First-principles data

hybrid DFT (HSE06) predicts that In2GaSb3 in Imm2 (+2.4% uniaxial strain along [100]) has a calculated band-gap energy of 0.35 eV.
DFT (PBE) gives monoclinic Co2AlBi in P2_1, monoclinic (+1% uniaxial strain along [010], other dimensions held) a calculated band-gap energy of 0.00 eV.
rev-vdW-DF2 gives Bi2RuFeO6 in Pmm2 (-0.5% biaxial strain in the (100) plane) (remark: doubtful) a calculated band-gap energy of 0.00 eV.
DFT (PBEsol) predicts that Mg2GeSiN4 in Pc (+3% shear strain between [100] and [010]) has a calculated band-gap energy of 3.40 eV.